Simulation summary

the Cs₂Rb₃KTa₂O₈(011̄) surface (P1) was studied in r²SCAN (remark: perhaps lowered by a distortion), where its surface energy equals 0.3 J/m².